Simulation summary

Formula; Symmetry; System; Theory; Remark; Highest-frequency Γ mode without LO–TO splitting [1/cm]
Ti4MoPt3; P4/mmm, No. 123; -; PET-OMat-S (machine-learned potential); without LO-TO splitting; 307
LiYbSe2; R-3m; -; DFT-PBEsol; without LO-TO splitting; 258
Sn9Si2C; P3m1, No. 156; -; MACE-MPA-0 (machine-learned potential); without LO-TO splitting; 435
C8H6Se2; P21/c; at 3 GPa; PET-OMat-S+D3(BJ) (machine-learned potential); without LO-TO splitting; 3192
InYSe2; C2/c, No. 15; -; MACE-MPA-0 (machine-learned potential); without LO-TO splitting; 169
B2 PtAl; -; -; EAM (force field); without LO-TO splitting; 199
Ta4BC; P4/mbm; -; DFT-PBEsol; without LO-TO splitting; 604
Ni7Ag4; C2/m, No. 12; -; SevenNet-l3i5 (machine-learned potential); without LO-TO splitting; 269
Ta6W5Mo; Immm, No. 71; -; MACE-MPA-0 (machine-learned potential); without LO-TO splitting; 198
BaCoGa6; P4/mmm, No. 123; -; SevenNet-0 (machine-learned potential); without LO-TO splitting; 191
Na2ThAs2; P-3m1, No. 164; -; DFT-PBEsol; without LO-TO splitting; 197
V2AlC; R3m; -; PET-OMat-S (machine-learned potential); without LO-TO splitting; 698